First-principles data

Compound  Symmetry  Theory  Volume [Å³/atom]
SnC  P6₃mc, #186  PBE  16.4